First-principles data

Q: What does r2SCAN+rVV10 give for a wurtzite-phase AlN(0001) layer between two platinum (111) contacts held at the same potential (8 cation planes thick, fcc Pt strained to fit the film, abrupt single-domain model, with 1/3 H added for each outermost cation at its top interface, polarized away from the top interface, at the interface that the polarization points away from) (remark: not checked against measurements; an electrode reconstructed)?
A: The greatest height of the film's N beyond its outermost cations is 0.58 Å.